- zinc-blende aluminum nitride, (001) in-plane biaxial strain of +1.5%: PET-OMat-S (machine-learned potential) elastic strain energy 4.332 meV per atom, average in-plane normal stress (+ tensile, − compressive) 4.188 GPa
- monoclinic Sr₂GeSe₄ in P2₁/m: r²SCAN avg. distance from Sr to its 11 NNs 3.487 Å